Compound & Space group & Case & Functional & Remark & Closest manganese–selenium distance, charge state -1 [Å] & Displacement of Mn from the lattice site in charge state -1 [Å] & Closest manganese–selenium distance, charge state -3 [Å] & Displacement of Mn from the lattice site in charge state -3 [Å] \\
\hline
arsenic(III) selenide (As$_{2}$Se$_{3}$) & C2/m & Mn replacing As, 4i lattice site, nearest-neighbour shell of 6 Se atoms, mean separation 2.68 Å & DD-RSH-CAM & this charge state isn't settled & 2.68 & 0.11 & 2.66 & 0.20 \\